{"compound": "O6 Sn1 Sr2 Zr1", "space_group": "I4/m", "method": "DFT-PBE", "lowest Γ-point phonon frequency excluding acoustic modes (imaginary reported as negative) [cm-1]": -82.67, "mean high-frequency relative permittivity": 4.345, "mean long-wavelength refractive index": 2.084, "birefringence Δn (ne − no)": 0.030}